First-principles data

At the HSE06 level, the (110) surface of Ti3RhZn2 (P4mm) (6.6 Å film) shows a calculated energy gap of 0.00 eV.
According to LDA, Pb3SnSe4(010) (C2/m) (slab thickness = 8.6 Å) has a calculated energy gap of 0.85 eV.
At the HSE06 level, Y6AsS5 (C2/m) shows a calculated energy gap of 0.00 eV.
According to HSE06+D3, a free-standing 2D crystal of MgSnSi2O6 (R3) (1 monolayer) has a calculated energy gap of 4.53 eV.
According to HISS, Na6CrFeSi2C2O14 (Pm) (remark: not the ground state) has a calculated energy gap of 4.81 eV.
According to TASK, Zn2PbSiAs4 (Fmm2) has a calculated energy gap of 0.00 eV.
According to HSE06, ordered W0.625Mo0.375(110) (P4/mmm) (slab thickness = 11.1 Å) has a calculated energy gap of 0.00 eV.
At the PBEsol level, Mn4AlZn3 (I4/mmm) shows a calculated energy gap of 0.00 eV.